Compound	Symmetry	Functional	Bulk modulus B<sub>0</sub> [GPa]
orthorhombic Y<sub>2</sub>GaSi	Amm2	r²SCAN	82
tetragonal Mg<sub>30</sub>CoMnO<sub>32</sub>	P4/mmm	r2SCAN+U	167